Computed values

Calculations on F migration toward the interior of NiSi at its Ni/Si-terminated (111) facet (axes b < a < c, 1.3 F atoms/nm², from its most stable site on the surface to that up to 2.15 Å deep) with r2SCAN+rVV10 on rescaled rev-vdW-DF2 geometries (remark: not checked against measurements; a whole plane shifted sideways, so it may depend on the slab's size; the saddle leads to a state with a displaced host atom) yield an overall energy barrier without zero-point correction of 3.94 eV.